With PET-OMat-S (machine-learned potential), we obtain for Cd₅ZnSe₆ (No. 5) an energy of mixing from ZnSe and CdSe in the P6222 structure of 6.009 meV/atom.